Computed values

Ga4Al2P5As (Pmm2), -1% uniaxial strain along [010]
functional: PBEsol
cell volume per atom: 20.5 Å³/atom

MgCuZn4O6 (P3m1), -1.5% biaxial strain in the (0001) plane
functional: PBE
net magnetic moment μ: 0.04 Bohr magnetons per atom

wurtzite magnesium telluride, -2% biaxial strain in the (11-20) plane
functional: PBEsol
remark: without LO-TO splitting
highest Γ-point phonon frequency: 264 cm-1

SiGe (P3m1), +1.2% uniaxial strain along [11-20]
functional: PBE
cell volume per atom: 22.3 Å³/atom

Cd2LiGe (F-43m), at 1.5 GPa
functional: r2SCAN
cell volume per atom: 19.0 Å³/atom

Sn2Ge5Si (Aem2)
functional: PBEsol
cell volume per atom: 25.1 Å³/atom

GaAlN2 (P3m1)
functional: PBEsol
cell volume per atom: 10.9 Å³/atom

NiPtAu2 (P-6m2), on the lattice of PdPtAu2
functional: LDA (VWN)
net magnetic moment μ: 0.10 Bohr magnetons per atom

TaCoMo (P3m1)
functional: SCAN
remark: doubtful: it includes the strain energy of another functional's geometry
ΔEf: 0.13 eV atom⁻¹

Lu2HfSiO7 (Cm)
functional: PBEsol
calculated energy gap: 4.32 eV

Si2GeO6 (C2), +1.6% biaxial strain in the (001) plane
functional: PBEsol
electron band mass: 0.53 m_0

Pt2Co3Si10 (R-3m)
functional: PBEsol
density of states within about 0.4 eV of the Fermi energy: 0.236 states/eV per atom